As1 In7 P6 in R3m, No. 160, +1.6% biaxial strain in the (0001) plane; PET-OMat-S (machine-learned potential); energy relative to the unstrained cell 5.179 meV/atom; mean in-plane stress, positive in tension 1.882 GPa
FeNi7 in Cmmm, -1.2% uniaxial strain along [001]; EAM (force field); energy relative to the unstrained cell 1.093 meV/atom; uniaxial stress, positive in tension -2.752 GPa
Fe-Co-Pd-Ni compound Fe3Co3Pd2Ni4 in Cm, No. 8, +2.4% uniaxial strain along [100]; EAM (force field); energy relative to the unstrained cell 2.856 meV/atom; uniaxial stress, positive in tension 3.305 GPa
barium titanium tin oxide (Ba2TiSnO6) in Pmm2, No. 25, -2.4% biaxial strain in the (100) plane; MACE-MPA-0 (machine-learned potential); energy relative to the unstrained cell 13.29 meV/atom; mean in-plane stress, positive in tension -6.787 GPa
Mg2 S1 Te1 in P3m1, No. 156, +1% biaxial strain in the (11-20) plane; DFT (PBEsol); energy relative to the unstrained cell 0.926 meV/atom; mean in-plane stress, positive in tension 0.634 GPa
In6 S1 Se4 Te1 in Cm, No. 8, -1.2% biaxial strain in the (001) plane; PBE+D3(BJ); energy relative to the unstrained cell 1.485 meV/atom; mean in-plane stress, positive in tension -0.765 GPa
Br2 Nb1 Se2 in C2/m, No. 12, +3.6% biaxial strain in the (001) plane, other dimensions held; PBE+D3(BJ); energy relative to the unstrained cell 20.58 meV/atom; mean in-plane stress, positive in tension 3.348 GPa
Al1 As4 B3 in P-43m, No. 215, -3% biaxial strain in the (001) plane; MACE-MPA-0 (machine-learned potential); energy relative to the unstrained cell 12.58 meV/atom; mean in-plane stress, positive in tension -4.340 GPa
In3AlGa2N6 in P31m, -1.5% uniaxial strain along [0001]; MACE-MPA-0 (machine-learned potential); energy relative to the unstrained cell 2.481 meV/atom; uniaxial stress, positive in tension -3.861 GPa
In3GaTe2Se2 in P3m1, +0.8% uniaxial strain along [11-20]; SevenNet-l3i5+D3(BJ) (machine-learned potential); energy relative to the unstrained cell 0.198 meV/atom; uniaxial stress, positive in tension 0.253 GPa
Ni-Fe compound NiFe in Cm, No. 8, +1% biaxial strain in the (001) plane; MEAM (force field); energy relative to the unstrained cell 1.709 meV/atom; mean in-plane stress, positive in tension 2.353 GPa
Ba1 Hf1 O6 Sr1 Ti1 in Pmm2, No. 25, -1.5% biaxial strain in the (001) plane; PET-MAD-S 1.6 (machine-learned potential); energy relative to the unstrained cell 6.682 meV/atom; mean in-plane stress, positive in tension -5.305 GPa